{"formula": "NTa2", "sg": "P-3m1, #164", "xc": "DFT-r2SCAN", "volumetric mass density [g/cc]": 15.59, "E_coh [eV atom⁻¹]": 7.81, "density of states at the Fermi level [per eV per atom]": 0.375, "experimental value": "NTa2 (P63/mmc): cohesive energy = 7.98 eV per atom (atomization enthalpy at 298 K, thermochemical cycle); NTa2 (phase not stated): density = 15.46 g/cm³ (300 K)"}
{"formula": "orthorhombic-I O2Zr", "sg": "Pbca, #61", "xc": "DFT-r2SCAN", "volumetric mass density [g/cc]": 6.04, "formation energy ΔE_cp relative to the most competing phases [meV atom⁻¹]": 13, "E_coh [eV atom⁻¹]": 7.52, "experimental value": "O2Zr (phase not stated): density = 5.7 g/cm³ (298 K), cohesive energy = 7.573 eV per atom (heats of formation)"}
{"formula": "BeP2Sc3Zr3", "sg": "P-62m, #189", "xc": "DFT-r2SCAN", "volumetric mass density [g/cc]": 4.68, "E_coh [eV atom⁻¹]": 5.16, "density of states at the Fermi level [per eV per atom]": 0.93}
{"formula": "cubic Na3SbSe4", "xc": "DFT-r2SCAN", "volumetric mass density [g/cc]": 3.99, "formation energy ΔE_cp relative to the most competing phases [meV atom⁻¹]": -5, "E_coh [eV atom⁻¹]": 2.87}